Calculated properties

| Formula | Space group | observed | Theory | Incompressibility [GPa] |
|---|---|---|---|---|
| Fe2Pd3Pt3 | Fmm2 | - | SevenNet-l3i5 (machine-learned potential) | 217 |
| Sn4Se7S | R3m | - | PET-OMAD-S (machine-learned potential) | 35 |
| NiSnSb2 | R3m | - | PET-OMat-S (machine-learned potential) | 51 |
| Ni2PAs | P-6m2 | - | DFT-PBEsol | 170 |
| NaBiSn2O6 | R3 | - | MACE-MPA-0 (machine-learned potential) | 109 |
| LaAc | P4/mmm | - | PET-OMat-S (machine-learned potential) | 23 |
| HfZrV2H8 | R-3m | - | PET-OMat-S (machine-learned potential) | 142 |
| CuVSSe | Pmm2 | - | DFT-PBEsol | 84 |
| TiSiO4 | C2 | - | r2SCAN+SOC | 14 |
| PbZrSn2O8 | Cmm2 | - | SevenNet-0+D3(BJ) (machine-learned potential) | 167 |
| Ni6In2BiSb | Pmm2 | - | DFT-PBEsol | 135 |
| Al3BNP3 | Amm2 | - | MACE-MPA-0 (machine-learned potential) | 101 |
| Li4Ag8ZnGa3 | Pm-3m | - | SevenNet-0 (machine-learned potential) | 66 |
| NbMn | Cmmm | - | PET-OMat-S (machine-learned potential) | 155 |
| TaVWSi6 | I4mm | - | MACE-MPA-0 (machine-learned potential) | 226 |
| In4Sb3P | P-43m | - | revPBE+D3(BJ) | 48 |
| Ni2GeSi | P21/m | - | MACE-MPA-0 (machine-learned potential) | 150 |
| Ag4Li3Zn | Im-3m | - | PET-OMat-S (machine-learned potential) | 55 |
| β-Ga2O3 | - | bulk modulus 202 GPa (β) | PET-OMAD-S (machine-learned potential) | 165 |
| Cs2SnBrCl5 | I4mm | - | DFT-PBEsol | 11 |
| Pb2ZrTiO6 | P4/mmm | PbZr0.5Ti0.5O3 (alloy): bulk modulus 76 GPa (ceramic, sample possibly porous) | MACE-MPA-0 (machine-learned potential) | 166 |
| Ba2SrCa15 | C2/m | - | MACE-MPA-0 (machine-learned potential) | 16 |
| Ta2S5 | Pmmn | - | DFT-PBEsol | 27 |
| Ga2TeSSe | Cc | - | MACE-MPA-0 (machine-learned potential) | 30 |
| Ag2NiSn | Pmn21 | - | PET-OMat-S (machine-learned potential) | 98 |
| Mg2GeSiO6 | R3 | - | MACE-MPA-0 (machine-learned potential) | 176 |
| Mn2V2O7 | C2/m | - | PET-OMat-S (machine-learned potential) | 97 |
| Hf2Zr2S5Se3 | Cm | - | PET-OMAD-S+D3(BJ) (machine-learned potential) | 46 |
| Sn2GeSeTe2 | Cm | - | PET-MAD-S 1.6 (machine-learned potential) | 27 |
| Ti4N4SO | Cm | - | MACE-MPA-0+D3(BJ) (machine-learned potential) | 26 |
| AlIn3PAs3 | Amm2 | - | DFT-PBEsol | 62 |
| Li2AgP | P63/mmc | - | PET-OMat-S (machine-learned potential) | 55 |